{"formula": "TiPo", "sg": "P63/mmc", "case": "(10-10) surface plane, 6.4 Å thick layer", "xc": "rev-vdW-DF2", "work function φ [eV]": 4.11}
{"formula": "YRh2Ga2", "case": "slab cut parallel to the (100) plane, approximately 8 Å thick, indexed in the ordered unit cell, with Ge on the outermost Ga sites", "xc": "WC", "work function φ [eV]": 4.14}
{"formula": "ScNiC2", "case": "(100) film, about 8 Å thick, with Co for the outermost Ni", "xc": "r2SCAN", "work function φ [eV]": 3.87}
{"formula": "URuB4", "sg": "Cmmm", "case": "(010) surface plane, 4.7 Å thick layer", "xc": "HISS", "work function φ [eV]": 3.87}